First-principles data

At the PBEsol+DMFT level, TaMoSSe3 [P3m1] shows a largest lasting moment of a d shell in the paramagnet of 0.151 μB, a largest instantaneous moment of a d shell of 1.819 μB and a mass enhancement of the quasiparticles of 1.070.
According to PBEsol+DMFT, Fe2Co2Cu5Au3 [Cm] has a largest lasting moment of a d shell in the paramagnet of 2.501 μB and a largest instantaneous moment of a d shell of 2.706 μB.
According to PBEsol+DMFT, Mn2Ge [P-62m] has a largest lasting moment of a d shell in the paramagnet of 2.998 μB and a largest instantaneous moment of a d shell of 3.277 μB.
According to PBEsol+DMFT, Sc3TiO [Pm-3m] (in the Sc3SnO lattice) has a largest lasting moment of a d shell in the paramagnet of 0.977 μB, a largest instantaneous moment of a d shell of 1.890 μB and a mass enhancement of the quasiparticles of 1.444.
At the PBEsol+DMFT level, Fe3Ni2 [I4/mmm] shows a largest lasting moment of a d shell in the paramagnet of 2.135 μB and a largest instantaneous moment of a d shell of 2.516 μB.
According to PBEsol+DMFT, MnFe4Al3 [P4/mmm] (-2% uniaxial strain along [001]) has a largest lasting moment of a d shell in the paramagnet of 1.782 μB and a largest instantaneous moment of a d shell of 2.536 μB.
At the PBEsol+DMFT level, RuIn3 [P42/mnm] (+2% biaxial strain parallel to (110)) shows a largest lasting moment of a d shell in the paramagnet of 0.000 μB and a largest instantaneous moment of a d shell of 1.457 μB.
At the PBEsol+DMFT level, Nb2V2C3N [R-3m] shows a largest lasting moment of a d shell in the paramagnet of 0.076 μB, a largest instantaneous moment of a d shell of 1.744 μB and a mass enhancement of the quasiparticles of 1.153.